DFT results

r²SCAN gives an O atom (bonded to 1 In and 2 Ga; 2.44 Å from the defect) at interstitial H (charge +1; as a hydroxyl; nearest metals Ga at 2.3 Å, Ga at 2.5 Å, In at 3.2 Å, Ga at 3.4 Å and In at 3.5 Å) in InGaZnO<sub>4</sub> quenched into the amorphous state at 270 K ps⁻¹ (remark: not checked against measurements; a learned potential made the glass; includes a lasting rearrangement of the glass; without the cell's charged background, about 0.2 eV higher per unit of positive charge; with the core hole its sign may differ) an initial-state O 1s binding-energy shift (relative to its element's mean in the defect-free film) of -0.47 eV and an initial-state O 1s binding-energy shift (relative to the same atom without the defect) of -0.10 eV.

r²SCAN predicts that an O atom (bonded to 1 In, 1 Ga and 1 Zn; 3.12 Å from the defect) at interstitial H (charge -1; as a hydroxyl; nearest metals In at 2.6 Å, In at 2.6 Å, Ga at 2.7 Å, Zn at 2.8 Å and In at 3.1 Å) in In-Ga-Zn oxide (amorphous, 3:1:2 metal atomic ratio) (remark: not checked against measurements; a learned potential made the glass; it may ionize in a larger cell; metals trap two of the electrons, and in HSE06 such forms are almost never as stable as charge +1; without the cell's charged background, about 0.2 eV higher per unit of positive charge; with the core hole its sign may differ) has an initial-state O 1s binding-energy shift (relative to its element's mean in the defect-free film) of -0.59 eV and an initial-state O 1s binding-energy shift (relative to the same atom without the defect) of -0.43 eV.